{"compound": "Ni2TaGe3", "space_group": "P4/mmm, no. 123", "method": "optB88-vdW", "average DOS within approximately ±0.4 eV of the Fermi level [states/eV per atom]": 0.623}
{"compound": "CoFe2", "space_group": "I4/mmm, no. 139", "system": "neutral Co antisite on the Fe site (Co_Fe), 27-atom supercell", "method": "DFT-r2SCAN", "average DOS within approximately ±0.4 eV of the Fermi level [states/eV per atom]": 0.418, "electron spin polarization in an energy window around EF [%]": -38.15, "cell spin magnetic moment [μ_B]": 66.6, "maximum atom-resolved spin moment [μ_B]": 2.977}
{"compound": "Mg2IrInO6", "space_group": "R3", "system": "neutral Mg vacancy (site 2 of 2), 40-atom cell", "method": "DFT-r2SCAN", "remark": "not the ground state", "maximum atom-resolved spin moment [μ_B]": 1.253}
{"compound": "Au2Cu3InSn6", "space_group": "Cm", "system": "neutral Sn vacancy (next to 4 Cu), 36-atom cell, from the pure elements", "method": "PET-MAD-S 1.6 (machine-learned potential)", "E_form [eV]": 0.3}
{"compound": "Cr6ZrGe6", "space_group": "P6/mmm, no. 191", "method": "r2SCAN+rVV10", "calculated VBM–CBM gap [eV]": 0.0}
{"compound": "InTi4CuSe8", "space_group": "I-4m2, no. 119", "system": "neutral Cu antisite on the Se site (Cu_Se) (next to 1 Cu and 3 Ti), 28-atom supercell", "method": "PBEsol+DMFT", "maximum PM-phase persistent d-shell moment [μ_B]": 0.608, "largest instantaneous d-electron local moment [μ_B]": 1.622}
{"compound": "Hf3Te", "space_group": "I-4, no. 82", "system": "(100) surface plane, film thickness 11.1 Å", "method": "DFT-HSE06", "calculated VBM–CBM gap [eV]": 0.0}
{"compound": "Sc3Co2Ga", "space_group": "P4/mmm", "system": "neutral Sc vacancy (13-fold site), 24-atom cell", "method": "DFT-HSE06", "remark": "doubtful", "cell spin magnetic moment [μ_B]": 3.152}
{"compound": "Ag3CuLi4Sr4O8", "space_group": "Pm, no. 6", "method": "SevenNet-0 (machine-learned potential)", "remark": "doubtful: the cell and its end members may not have kept one structure", "ΔE_mix vs. P-4m2 SrLiCuO2 and P-4m2 SrLiAgO2 [meV/atom]": -2.653}
{"compound": "TiCr2S6", "space_group": "C2/m", "method": "rVV10", "ρ_calc [g/cm³]": 3.484, "avg. NN distance rNN [Å]": 2.373, "cell length a [Å]": 12.44, "unit-cell edge length b [Å]": 3.396, "unit cell dimension c [Å]": 8.070, "conventional unit cell angle β [°]": 105.7}
{"compound": "PtYAs", "space_group": "P6_3/mmc, no. 194", "method": "DFT-HSE06", "average DOS within approximately ±0.4 eV of the Fermi level [states/eV per atom]": 0.193}
{"compound": "Pt6Y2P", "space_group": "R-3m, no. 166", "system": "(0001) surface plane, film thickness 5.7 Å", "method": "DFT-HSE06", "calculated VBM–CBM gap [eV]": 0.0}
{"compound": "PtMo12Ge3", "space_group": "Pmmm, no. 47", "system": "neutral Ge vacancy (V_Ge) (site 2 of 2), 32-atom supercell", "method": "mTASK", "average DOS within approximately ±0.4 eV of the Fermi level [states/eV per atom]": 0.510}
{"compound": "AgKCl3", "space_group": "C2/c, no. 15", "system": "neutral Cl vacancy (V_Cl) (2-fold site), 30-atom supercell", "method": "r2SCAN+D3(BJ)-ATM", "remark": "doubtful", "cell spin magnetic moment [μ_B]": 1}
{"compound": "Al3CuRu", "space_group": "I4mm, no. 107", "system": "(110) surface plane, film thickness 6.6 Å", "method": "r2SCAN+rVV10", "electron work function [eV]": 4.7}
{"compound": "La2ScPt4Ga3", "space_group": "P-4m2", "system": "neutral C interstitial, 30-atom cell", "method": "DFT-r2SCAN", "max. displacement of host atoms [Å]": 0.239}